Calculated properties

Compound  Case  Theory  Remark  Highest harmonic frequency from a partial Hessian of the defect atoms only [cm-1]  net charge on that F (Bader partitioning) [e]
F on O's site in amorphous In-Ga-Zn oxide (In:Ga:Zn = 1:2:1)  charge +1, as a fluoride ion, with F bonded to Ga at 1.89 Å, Zn at 2.03 Å  r2SCAN  a learned potential made the glass  468  -0.79